LiAgZnGeTe4 (I-4); SCAN (remark: doubtful: it includes the strain energy of another functional's geometry); mixing enthalpy with respect to I$\bar{4}$2m Li$_2$ZnGeTe$_4$ and I$\bar{4}$2m Ag$_2$ZnGeTe$_4$ -1.753 meV/atom